{"compound": "In4AsP3", "space_group": "P-43m", "system": "carbon in an interstitial position (C_i), ordered alloy", "method": "r²SCAN+rVV10 with HSE06 band edges", "remark": "a lower state may be missing", "q_min (lowest stable charge state) [e]": 0.00}
{"compound": "ferroelectric lithium tantalate", "space_group": "R3c", "system": "tungsten in an interstitial position (W_i)", "method": "DFT-HSE06", "remark": "a lower state may be missing; a further charge may be stable; this method missed its lab check", "q_min (lowest stable charge state) [e]": 0.00}
{"compound": "cubic Y2O3", "space_group": "Ia-3", "system": "interstitial Ru", "method": "r²SCAN with HSE06 band edges", "remark": "a lower state may be missing; a further charge may be stable", "q_min (lowest stable charge state) [e]": -2}
{"compound": "monoclinic gallium(III) oxide", "system": "rhenium atom occupying a gallium lattice site (Re_Ga), 4i site, CN = 6 (O), mean d = 2.00 Å", "method": "r²SCAN with HSE06 band edges", "remark": "a further charge may be stable", "q_min (lowest stable charge state) [e]": 0.00}
{"compound": "rutile tin dioxide", "system": "copper in an interstitial position (Cu_i)", "method": "r²SCAN with HSE06 band edges", "remark": "a lower state may be missing", "q_min (lowest stable charge state) [e]": 0.00}
{"compound": "3R-molybdenum disulphide", "space_group": "R3m", "system": "iron atom occupying a molybdenum lattice site (Fe_Mo)", "method": "DD-RSH-CAM", "remark": "a charge may not be stable; this method missed its lab check", "q_min (lowest stable charge state) [e]": -3}
{"compound": "α-quartz silica", "space_group": "P3_221", "system": "boron atom occupying a silicon lattice site (B_Si)", "method": "DFT-HSE06", "remark": "a lower state may be missing; a further charge may be stable; not checked against measurements", "q_min (lowest stable charge state) [e]": -1}
{"compound": "4H-SiC", "space_group": "P63mc", "system": "Pt on C's site, on the 2a site with 4 Si neighbours at a mean 1.89 Å", "method": "DFT-HSE06", "remark": "a charge may not be stable", "q_min (lowest stable charge state) [e]": -1}
{"compound": "alpha-Si3N4", "space_group": "P31c", "system": "B on N's site, on the 2a site with 3 Si neighbours at a mean 1.73 Å", "method": "r²SCAN with HSE06 band edges", "q_min (lowest stable charge state) [e]": -2}
{"compound": "GeSi3", "space_group": "P-4m2", "system": "lithium atom occupying a silicon lattice site (Li_Si), at the 2g position of the ordered alloy, a site surrounded by 2 Si and 2 Ge atoms at 2.38 Å on average", "method": "r²SCAN with HSE06 band edges", "remark": "a charge may not be stable; this method missed its lab check", "q_min (lowest stable charge state) [e]": -2}
{"compound": "tellurium-I", "system": "chromium in an interstitial position (Cr_i)", "method": "r²SCAN+rVV10 with HSE06 band edges", "remark": "a lower state may be missing; a further charge may be stable; this method missed its lab check", "q_min (lowest stable charge state) [e]": 0.00}
{"compound": "2H-tungsten diselenide", "space_group": "P6_3/mmc", "system": "antimony atom occupying a tungsten lattice site (Sb_W)", "method": "DFT-HSE06", "remark": "a charge may not be stable; this method missed its lab check", "q_min (lowest stable charge state) [e]": -2}
{"compound": "cubic diamond (carbon)", "system": "copper at a substitutional site (Cu_C)", "method": "r²SCAN with HSE06 band edges", "remark": "this method missed its lab check", "q_min (lowest stable charge state) [e]": -2}
{"compound": "ZrO2", "space_group": "Pca21", "system": "Cu on Zr's site", "method": "r²SCAN with HSE06 band edges", "remark": "this method missed its lab check", "q_min (lowest stable charge state) [e]": -3}
{"compound": "normal spinel magnesium aluminate", "system": "iron atom occupying a magnesium lattice site (Fe_Mg)", "method": "DD-RSH-CAM", "remark": "a further charge may be stable; this method missed its lab check", "q_min (lowest stable charge state) [e]": 0.00}
{"compound": "cuprite copper(I) oxide", "system": "chromium in an interstitial position (Cr_i)", "method": "r²SCAN with HSE06 band edges", "remark": "a lower state may be missing; a further charge may be stable", "q_min (lowest stable charge state) [e]": 0.00}